First-principles data

| compound | space group | system | theory | remark | result | lab value |
|---|---|---|---|---|---|---|
| Ti6Al3C2N | Cm | +1.2% biaxial strain in the (010) plane | r²SCAN | - | lowest zone-center optical phonon frequency (negative if imaginary) 163.9 1/cm | - |
| ordered Cs₀.₅Rb₁.₅Se | P-4m2 | - | WC | - | orientationally averaged effective hole mass (harmonic average) 2.034 m_0; G_VRH 6.42 GPa; Young's modulus E in the Hill approximation 16.80 GPa; C11 22.97 GPa; C12 11.90 GPa | - |
| SrHgSn | P6₃mc | under uniaxial strain of -2% in the [0001] direction | HSE06 | - | lowest zone-center optical phonon frequency (negative if imaginary) 52.68 1/cm | - |
| MgBeZn₂Te₄ | R3m | biaxial ε∥ = -1.6%, (10-10) plane | HSE06 | - | calculated energy band gap 2.61 eV | - |
| Ba2GeO4 | I4/mmm | - | LDA | - | lowest zone-center optical phonon frequency (negative if imaginary) 107.6 1/cm | - |
| CsRbKBi | F-43m | - | r²SCAN | - | heat of formation -0.51 eV atom⁻¹ | - |
| Zr₃C₂ | C2/m | - | PBEsol | - | incompressibility 166 GPa | - |
| SrOF | C2/m | on the lattice of CaOF | r²SCAN | - | static dielectric constant 5.5 | - |
| In₃PBi₂ | P3m1 | - | PBEsol | - | calculated energy band gap 0.00 eV | - |
| ordered Cd₀.₂₅Hg₀.₇₅S₀.₂₅Te₀.₇₅ | Amm2 | - | HISS | - | calculated minimum direct energy gap 0.490 eV; orientationally averaged effective hole mass (harmonic average) 0.116 m_0 | - |
| wurtzite manganese telluride | - | - | r²SCAN | not the ground state | largest local spin magnetic moment μ_spin 4.641 μB | MnTe (NiAs type, P63/mmc): ordered moment = 5 μB (for Mn) |
| AlIn₂Se₂S₂ | C2/m | - | r²SCAN | - | density ρ 5.130 g/cm³; average nearest-neighbor distance ⟨dNN⟩ 2.595 Å; cell parameter a 12.27 Å; unit-cell parameter b 3.747 Å; unit-cell edge length c 6.845 Å; cell angle beta (conventional cell) 100.1 degrees | - |